Computed values

According to rSCAN, a (110) slab of thortveitite-type indium disilicate (film thickness 15.7 Å) has an electron affinity (EA) of 4.92 eV.

According to PBE+D3(BJ), a nanosheet of WMoS3Se (space group Cm, No. 8) (layer number N = 1) (remark: doubtful) has an electron affinity (EA) of 4.03 eV.

At the HSE06@PBE level, a (11-20) slab of SrGeMoO6 (space group P312, No. 149) (film thickness 10.3 Å) shows an electron affinity (EA) of 4.29 eV.

According to vdW-DF2, a (010) slab of Ge3Sn (space group P21/m, No. 11) (H-capped slab of thickness 6.2 Å) has an electron affinity (EA) of 3.68 eV.

According to DFT-PBE, a (11-20) slab of ScGaN2 (space group R-3m, No. 166) (film thickness 9.3 Å) has an electron affinity (EA) of 2.79 eV.

At the DFT-PBE level, a (100) slab of titanium orthosilicate (space group Cmmm, No. 65) (film thickness 6.3 Å) shows an electron affinity (EA) of 4.67 eV.

According to DFT-r2SCAN, a (001) slab of InBeN (space group Cmce, No. 64) (film thickness 7.5 Å) has an electron affinity (EA) of 4.30 eV.

At the DFT-PBE level, a (11-20) slab of Li2TaNbO6 (space group R-3, No. 148) (film thickness 5.2 Å) (remark: doubtful: the cells may differ in a second way, such as a distortion that only some of them made, so their differences needn't come from the stated change) shows an electron affinity (EA) of 3.01 eV.